Computed values

compound & space group & case & method & remark & result \\
\hline
MeOH adsorbed on a free monolayer of MoS2, with one top S in 16 missing & - & adsorbed without dissociation, 0.72/nm² & r²SCAN+rVV10 & not checked against measurements & adsorption energy (negative if bound) -0.32 eV \\
amorphous InGaZnO4 of low density (5.24 g/cm³) & - & In atom (neighbours O at 2.11, 2.11, 2.17, 2.19 and 2.34 Å; H at 2.38 Å; nearest metal Ga at 2.84 Å; 2.38 Å from the defect) at interstitial H (charge 0; as H on metal; nearest metals Zn at 1.8 Å, In at 2.4 Å, Zn at 2.6 Å, In at 2.7 Å and Zn at 2.8 Å) & r2SCAN meta-GGA & a learned potential made the glass; the structure isn't a minimum in HSE06; this method's Ga and In couplings were 30 to 70% too small in two measured radicals; the isotropic part lacks core polarization; this form is never the stable one in HSE06 & isotropic ¹¹⁵In hyperfine coupling -22.5 MHz; principal ¹¹⁵In hyperfine value (smallest in size) -5.9 MHz; principal ¹¹⁵In hyperfine value (middle in size) -30.1 MHz; principal ¹¹⁵In hyperfine value (largest in size) -31.4 MHz \\
a free-standing (100) film of 6 cation layers cut from β (C2/m) Ga2O3 & - & indexed on a 12.2 × 3.0 × 5.8 Å cell, 2×1 cell, with 2 H2O taken up on each face per 35 Å² cell & LDA on r²SCAN+rVV10 geometries & the same calculation in r2SCAN+rVV10 missed its lab check & surface energy (mean of both faces, relative to the crystal and free H2O at 0 K) -0.2 J/m2; energy change from the bare film (per H2O taken up, negative if favorable) -1.022 eV \\
a-InGaZnO (In:Ga:Zn = 1:3:6) & - & Zn atom (bonded to 5 O at 1.91 to 2.34 Å), pristine, quenched model 4 & HSE06 on r²SCAN geometries & such values missed their lab check; a learned potential made the glass & quadrupole coupling C_Q of ⁶⁷Zn -28.9 MHz \\
bare Ru(0001) versus hydroxylated monoclinic ZrO2(-111), with 4.5 bridging OH per nm² & - & initial uptake of bis(ethylcyclopentadienyl)ruthenium after the inhibitor (dimethylamino)trimethylsilane (100 Pa; a layer with a one-molecule gap in each cell wherever it stays), precursor at 10 Pa & transition-state theory on optB88-vdW//r²SCAN+rVV10 (no better than guessing on published processes) & r2SCAN+rVV10 missed its lab check on sticking probabilities; first steps on ideal surfaces, not a film's selectivity; this approach missed its lab check on selectivity; uptake on Ru(0001) may be too high & log10 of the uptake rate on Ru(0001) over that on ZrO2 (150 °C) 27.6 \\
isolated system of one neutral gallium atom and one neutral mercury atom & - & lowest state found, V(r)/(Z_1Z_2e²/4πε_0r) & scalar-relativistic r²SCAN & not checked against measurements & screening function (0.8 Å apart) 0.0118; screening function (0.9 Å apart) 0.00821; screening function (1 Å apart) 0.00579; screening function (1.1 Å apart) 0.00403; screening function (1.2 Å apart) 0.00280; screening function (1.3 Å apart) 0.00194 \\
m-hafnium dioxide & - & Co on the Hf site (CoHf) & HSE06 hybrid DFT & - & distance from the Co atom to its nearest neighbour, O (charge -2) 2.05 Å; displacement of the Co atom from the lattice site (charge -2) 0.07 Å \\
rock salt AlN with Ca on 33.3% of the cation sites and Ta on 16.7% of the cation sites & - & stress-free, one quasi-random Al24Ca16Ta8N48 cell & r2SCAN meta-GGA & the same calculation in HSE06 missed its lab check & theoretical band gap (counting any defect levels) 1.9 eV \\
the reaction CH* → C* + H* on Ir(111) precovered with 7.8 CH per nm² & - & 1.03 nm² cell & rev-vdW-DF2 & this method missed its lab check on clean surfaces' barriers & activation barrier from the adsorbed reactant 1.30 eV; reverse activation barrier from the separately adsorbed products 0.45 eV; energy of the transition state less that on the clean surface, both relative to the gas 0.83 eV \\
migration of the H atom from a deeper site toward the Si-terminated (111) surface of CoSi2 & - & weakest-bound H_ads of 5 per cell (10.1 atoms nm⁻²), starting 2.58–5.16 Å below the surface and ending in the first 2.58 Å below it, both at minimum-energy sites, coadsorbates staying on the surface & RPBE on rescaled rev-vdW-DF2 geometries & not checked against measurements; the thin clean slab is slightly more stable with its upper planes slid & overall barrier (without zero-point energy) 0.25 eV \\
reaction [Hg(H2O)6]²⁺ ⇌ [Hg(OH)(H2O)3]⁺ + 2 H2O + H⁺ in aqueous solution & - & - & r²SCAN-D4/SMD//B3LYP-D4 with 12 explicit outer waters & the same calculation in ωB97M-V/SMD missed its lab check; the method's mean absolute error on like measurements is 2.6 log units & pKa at 25 °C 0.4 \\
4H-silicon carbide & P63mc, No. 186 & Ga on the Si site (GaSi), 4H polytype, charge -1, on the Si site with 4 C at 1.89 to 1.90 Å, atom: C with 3 Si at 1.84 to 1.85 Å and 1 Ga at 2.00 Å, 2.0 Å from the defect & HSE06 ΔSCF on r²SCAN geometries & such values missed their lab check & core-level C 1s binding-energy shift (relative to the same site in the perfect crystal) -0.95 eV; core-level C 1s binding-energy shift (relative to the mean over C's sites in the perfect crystal) -0.93 eV \\